Computed values

formula; space group; case; method; remark; result
GeO₄Sr₂; Cmce, orthorhombic; cell parameters taken from Sr₂SnO₄; DFT (PBEsol); -; "nearest-neighbor distance averaged over all atoms 2.137 Å; average distance from the Ge site to its 6 nearest neighbors 1.990 Å"
CaTiSiGeO7; P1; on the lattice of CaZrSiGeO7; HSE06 hybrid DFT; -; "nearest-neighbor distance averaged over all atoms 1.777 Å; average distance from the Ti site to its 6 nearest neighbors 2.026 Å"
CoSnTe; P2₁/c, monoclinic; cell parameters taken from RhSnTe; r2SCAN meta-GGA; -; "nearest-neighbor distance averaged over all atoms 2.609 Å; average distance from the Co site to its 6 nearest neighbors 2.639 Å"
Ti7Pb4; R-3m; on the lattice of Ti7Sn4; DFT (PBEsol); -; "nearest-neighbor distance averaged over all atoms 2.743 Å; mean first-shell distance at the Pb site 2.845 Å"
C₂H₈ClNOGe; P1̄, triclinic; cell parameters taken from C₂H₈ClNOSi; r2SCAN+D3(BJ); -; "nearest-neighbor distance averaged over all atoms 1.314 Å; average distance from the Ge site to its 2 nearest neighbors 1.508 Å"
NbSe₅W; P2₁/m, monoclinic; under biaxial strain of +2.4% in the (100) plane, other dimensions fixed; r2SCAN+rVV10; -; "nearest-neighbor distance averaged over all atoms 2.515 Å; minimum first-shell coordination distance d_min of W 2.512 Å; maximum distance from W to its first-shell neighbors 2.833 Å"
La₄SbSe₂Si; Imma, orthorhombic; cell parameters taken from La₄SiSbTe₂; r2SCAN meta-GGA; -; "nearest-neighbor distance averaged over all atoms 3.213 Å; average distance from the Se site to its 6 nearest neighbors 3.216 Å"
HfMg₂N₄Ti; P1̄, triclinic; ordered P2/m structure; HSE06 hybrid DFT; doubtful: the cells may differ in a second way, such as a distortion that only some of them made, so their differences needn't come from the stated change; nearest-neighbor distance averaged over all atoms 2.142 Å
AuCaGe₂; Cmcm, orthorhombic; cell parameters taken from SrAuGe₂; r2SCAN meta-GGA; -; "nearest-neighbor distance averaged over all atoms 2.757 Å; average distance from the Ca site to its 14 nearest neighbors 3.426 Å"
PRhTi; Pnma, orthorhombic; cell parameters taken from ZrRhP; r2SCAN meta-GGA; -; "nearest-neighbor distance averaged over all atoms 2.504 Å; average distance from the Ti site to its 15 nearest neighbors 2.988 Å"
MgIn2SnO6; P-3m1; on the lattice of MgGa2SnO6; HSE06+D3; -; "nearest-neighbor distance averaged over all atoms 2.013 Å; average distance from the In site to its 4 nearest neighbors 1.999 Å"
In₂Lu₆Pd; P6̄2m, hexagonal; cell parameters taken from Y₆PdIn₂; r2SCAN meta-GGA; -; "nearest-neighbor distance averaged over all atoms 3.124 Å; mean first-shell distance at the Lu site 3.452 Å"
Na4Al4As3P; P1; on the lattice of Na4In4As3P; r2SCAN meta-GGA; -; "nearest-neighbor distance averaged over all atoms 2.728 Å; average distance from the Al site to its 4 nearest neighbors 2.626 Å"
NbO₇Y₃; Cmcm, orthorhombic; under biaxial strain of +2.4% in the (001) plane, other dimensions fixed; HSE06 hybrid DFT; -; "nearest-neighbor distance averaged over all atoms 2.101 Å; minimum first-shell coordination distance d_min of Nb 1.934 Å; maximum distance from Nb to its first-shell neighbors 1.990 Å"
Pt₂Si; P6̄2m, hexagonal; under +3.38% shear between [0001] and [11̄00]; r2SCAN meta-GGA; -; "nearest-neighbor distance averaged over all atoms 2.413 Å; minimum first-shell coordination distance d_min of Pt 2.366 Å; maximum distance from Pt to its first-shell neighbors 2.908 Å"
Pt2PbGa2; P63/mmc; on the lattice of Pt2PbSi2; r2SCAN meta-GGA; -; "nearest-neighbor distance averaged over all atoms 2.567 Å; average distance from the Ga site to its 4 nearest neighbors 2.526 Å"
HfInTe2; R-3m; on the lattice of HfInSe2; r2SCAN meta-GGA; -; "nearest-neighbor distance averaged over all atoms 2.821 Å; average distance from the Te site to its 3 nearest neighbors 2.787 Å"
CrN₄TaV₂; R3m, rhombohedral; cell parameters taken from TaNb₂CrN₄; r2SCAN meta-GGA; -; "nearest-neighbor distance averaged over all atoms 2.122 Å; average distance from the V site to its 6 nearest neighbors 2.178 Å"
Al₂B₅N₄P₃; R3m, rhombohedral; cell parameters taken from Al₂B₅N₄As₃; r2SCAN+rVV10; -; "nearest-neighbor distance averaged over all atoms 1.749 Å; mean first-shell distance at the P site 1.948 Å"
CdHf₄Mg₃Ni₆; Pm, monoclinic; cell parameters taken from Mg₃CdHf₄Pt₆; r2SCAN meta-GGA; -; "nearest-neighbor distance averaged over all atoms 2.705 Å; mean first-shell distance at the Ni site 2.888 Å"
CrRbS₂; C2/c, monoclinic; cell parameters taken from RbCrSe₂; r2SCAN meta-GGA; -; "nearest-neighbor distance averaged over all atoms 2.606 Å; average distance from the S site to its 2 nearest neighbors 2.269 Å"
AlIn₅P₃Sb₃; Amm2, orthorhombic; cell parameters taken from In₅AlAs₃Sb₃; DFT (PBEsol); -; nearest-neighbor distance averaged over all atoms 2.717 Å
LaN₄Sr₅; C2/m, monoclinic; under biaxial strain of +1% in the (100) plane, other dimensions fixed; r2SCAN meta-GGA; -; "nearest-neighbor distance averaged over all atoms 2.571 Å; minimum first-shell coordination distance d_min of Sr 2.521 Å; maximum distance from Sr to its first-shell neighbors 2.801 Å"
Cd₃Mg₃S₄Se₂; P3m1, trigonal; cell parameters taken from Mg₃Zn₃S₄Se₂; DFT (PBEsol); -; "nearest-neighbor distance averaged over all atoms 2.407 Å; average distance from the Cd site to its 4 nearest neighbors 2.455 Å"